DFT results

Within HSE06, the (001) surface of Mg3Zn2O5 [Immm] (15.1 Å film) is found to have a computed smallest direct gap of 2.764 eV. Within PET-OMAD-S (machine-learned potential), W3Ta2MoB2P2 [Pm] (remark: doubtful: it relaxed to a cell whose proportions differ from the given one's by over 8%) is found to have an incompressibility of 262 GPa.